r2SCAN+rVV10 predicts that InGaSe2 (No. 1) (remark: doubtful: it includes the strain energy of another functional's geometry) has an InSe–GaSe mixing energy (C2/m endmembers as reference) of 15.76 meV per atom.